Calculated properties

1. the reaction Rh(hfac)(CO)2(g) + 3 HCOOH(g) → Rh(s) + 10 CO(g) + 1/2 H2(g) + 6 HF(g), hfac: hexafluoroacetylacetonate: RPBE//rev-vdW-DF2 (remark: this method missed its lab check, putting depositions too far uphill) reaction energy without zero-point or thermal corrections 5.24 eV, reaction free energy at 200 °C with each gas at 1 bar -4.77 eV, reaction free energy at 300 °C with each gas at 1 bar -6.65 eV, reaction free energy at 400 °C with each gas at 1 bar -8.52 eV
2. reaction W((CH3)3CN)2(N(CH3)2)2(g) + 4 SiH3Cl(g) → WSi2(s) + 2 CH3C(CH2)CH3(g) + 2 CH3NCH2(g) + 2 SiCl2(g) + 5 H2(g) + 2 NH3(g): RPBE//rev-vdW-DF2 (remark: this method missed its lab check, putting depositions too far uphill) reaction energy without zero-point or thermal corrections 3.02 eV, reaction free energy at 200 °C with each gas at 1 bar -2.71 eV, reaction free energy at 300 °C with each gas at 1 bar -3.81 eV, reaction free energy at 400 °C with each gas at 1 bar -4.92 eV
3. reaction MoO2Cl2(g) + CH3OH(g) → Mo(s) + HCHO(g) + O2(g) + 2 HCl(g): rev-vdW-DF2 (remark: this method missed its lab check, putting depositions too far uphill) reaction energy without zero-point or thermal corrections 6.52 eV, reaction free energy at 200 °C with each gas at 1 bar 5.01 eV, reaction free energy at 300 °C with each gas at 1 bar 4.75 eV, reaction free energy at 400 °C with each gas at 1 bar 4.49 eV
4. reaction Mo((CH3)3CN)2(N(CH3)2)2(g) + 2 SiH4(g) → MoSi2(s) + (CH3)3CNH2(g) + CH3C(CH2)CH3(g) + 2 CH3NCH2(g) + 3 H2(g) + NH3(g): rev-vdW-DF2 (remark: this method missed its lab check, putting depositions too far uphill) reaction energy without zero-point or thermal corrections -0.22 eV, reaction free energy at 200 °C with each gas at 1 bar -3.63 eV, reaction free energy at 300 °C with each gas at 1 bar -4.31 eV, reaction free energy at 400 °C with each gas at 1 bar -4.99 eV